1. Si(111), with one Br on each top Si atom, etch step (*Si)3SiBr + MeOH(g) → (*Si)3Si(OCH3) + HBr(g) (MeOH replacing Br), 1.15 nm² cell: HSE06-D3(BJ)//r2SCAN+rVV10 with a ωB97M-V cluster correction (remark: r2SCAN+rVV10 missed its lab check on barriers) reaction barrier measured from the adsorbed initial state 2.55 eV, TS energy relative to isolated reactants 2.33 eV, reverse barrier from the adsorbed products 2.40 eV, overall energy barrier (largest increase from any state to a subsequent one, including desorption) 2.55 eV
2. clean a-HfO2, ligand transfer O* + CF4 → O-CF3* + F*, which hands F to a top Hf atom (originally bonded to 5 O), periodic surface cell, 1.19 nm² in area: RPBE//r2SCAN+rVV10 (remark: not checked against measurements; a lower path may exist; one patch of a glass that a learned potential made) reaction barrier with respect to the adsorbed reactant 1.63 eV, transition state energy with respect to the separated reactants 1.90 eV, E_a,rev 2.92 eV, effective activation energy E_a,eff (largest uphill climb from any state to a later one) 1.90 eV
3. (101) surface of α-cristobalite SiO2 with 4.9 Q³ silanols per nm², reaction O-SnMe3* + NH3 → O-SnMe2(NH2)* + CH4 (co-reactant's ligand exchange; following O-H* + SnMe4 → O-SnMe3* + CH4; the grafted Sn is bonded to one O of the surface), simulation box cross-sectional area: 1.63 nm2: RPBE//r2SCAN+rVV10 (remark: r2SCAN+rVV10 missed its lab check on barriers; a higher saddle may lie on the way) ΔE‡ relative to the adsorbed reactants 1.90 eV, TS energy relative to isolated reactants 1.59 eV, reverse-direction barrier height, max rise from a minimum to a saddle 2.09 eV
4. non-crystalline MgSiO3, reaction Si-O + H2 → Si-H + H-O of one molecule with one Si-O bond, one scissile bond of 1.62 Å chosen for a low-energy product, 4 O around the attacked Si, 1 Si and 2 Mg around the leaving O at 91° and 170° to the scissile bond: PBE0-D3(BJ) on r2SCAN+rVV10 geometries (remark: barely checked against measurements; a learned potential made the glass; other bonds change too; probably about 0.2 eV too low, to judge by coupled cluster on molecules; the search is unsure in glasses with a metal; includes the molecule's move from another atom, where it may react more easily) activation barrier ΔE‡ referenced to the molecule's most stable precursor state at the bond 1.98 eV
5. β-Si3N4(0001) surface with 6.0 NH2/nm² and 6.0 NH/nm², reaction N-SiH(NMe2)2* + NH3 + NH3 → N-SiH(NH2)(NMe2)* + HNMe2 + NH3 (co-reactant's ligand exchange; following N-H* + SiH(NMe2)3 → N-SiH(NMe2)2* + HNMe2; the grafted Si is bonded to one NH of the surface), simulation box cross-sectional area: 1.50 nm2: HSE06-D3(BJ)//r2SCAN+rVV10 with a ωB97M-V cluster correction (remark: r2SCAN+rVV10 missed its lab check on barriers) ΔE‡ relative to the adsorbed reactants 1.72 eV, TS energy relative to isolated reactants 1.06 eV, reverse barrier from the adsorbed products 1.49 eV
6. otherwise clean GaP(110), reaction AsH3(g) + CH3* → AsH2* + CH4(g) (exchange with a surface group; the molecule's H atom bonds to the surface group's C atom, and the rest of the molecule stays on the surface) at a surface Ga atom, a neighbouring P bears H, 1.25 nm² cell: r2SCAN+rVV10 (remark: not checked against measurements) ΔE‡ relative to the adsorbed reactants 1.01 eV, TS energy relative to isolated reactants 0.20 eV, reverse barrier from the adsorbed products 1.34 eV
7. otherwise H-covered Ge(001)-2×1, reaction NH3(g) → NH2* + H* (dissociative adsorption; NH2 goes to the Ge atom and H to the Sn atom) at the two atoms of one dimer (bare Ge and bare Sn), 2.56 nm² cell: HSE06-D3(BJ)//r2SCAN+rVV10 (remark: r2SCAN+rVV10 missed its lab check on barriers) activation energy with respect to the adsorbed reactant 1.69 eV, E_TS relative to separated reactants 0.56 eV, reverse reaction barrier 1.26 eV
8. non-crystalline GeSe, reaction Ge-Se + H2O → Ge-OH + H-Se of one molecule with one Ge-Se bond, single representative bond, d(Ge–Se) = 2.37 Å, ∠Ge–Se–Ge = 107°, attacked Ge bonded to 2 Se + 2 Ge, leaving Se to 2 Ge: r2SCAN+rVV10 (remark: barely checked against measurements; a learned potential made the glass; other bonds change too; probably about 0.2 eV too low, to judge by coupled cluster on molecules; the highest of 2 saddles; includes the molecule's move from another atom, where it may react more easily) activation barrier ΔE‡ referenced to the molecule's most stable precursor state at the bond 0.98 eV
9. a-Ta2O5 with 4.7 OH/nm², reaction O-H* + O-AlCl2* → (O)2AlCl* + HCl (later ligand exchange; following O-H* + AlCl3 → O-AlCl2* + HCl; the grafted Al is bonded to one O and two OH of the surface), slab model with a 1.27 nm² lateral cell: HSE06-D3(BJ)//r2SCAN+rVV10 (remark: r2SCAN+rVV10 missed its lab check on barriers; one patch of a glass that a learned potential made) activation energy 1.14 eV, reverse barrier from the adsorbed products 0.01 eV, overall energy barrier including desorption (largest rise from any state to a later one) 1.47 eV
10. H-covered Ge(111), reaction SiH3CH3(g) + H* → SiH2CH3* + H2(g) (exchange with a surface group; the two bonds swap partners) at a surface Ge atom, slab model with a 1.25 nm² lateral cell: HSE06-D3(BJ)//r2SCAN+rVV10 (remark: not checked against measurements) activation energy with respect to the adsorbed reactant 2.26 eV, E_TS relative to separated reactants 1.98 eV, reverse barrier from the adsorbed products 2.51 eV, overall energy barrier including desorption (largest rise from any state to a later one) 2.26 eV
11. fluorine-terminated diamond(100) (2×1), a single F on every dimer atom, etch step F(g) → F (on the site's own C), with the surface's C-C parted (the first reaction of F• near the C-C back bond of (*C)2(*CF)CF), periodic surface cell, 1.01 nm² in area: RPBE//r2SCAN+rVV10 (remark: r2SCAN+rVV10 missed its lab check on barriers; another bond may react more easily; semilocal DFT tends to lower or remove radicals' barriers) reaction barrier with respect to the adsorbed reactant 2.93 eV, transition state energy with respect to the separated reactants 2.92 eV, E_a,rev 0.75 eV
12. amorphous Zr2Al2O7, reaction Al-O + H2 → Al-H + H-O of one molecule with one Al-O bond, at the bond with the lowest transition state found: PBE0-D3(BJ) on r2SCAN+rVV10 geometries (remark: barely checked against measurements; a learned potential made the glass; probably about 0.2 eV too low, to judge by coupled cluster on molecules; the search is unsure in glasses with a metal) activation barrier ΔE‡ referenced to the molecule's most stable precursor state at the bond 0.33 eV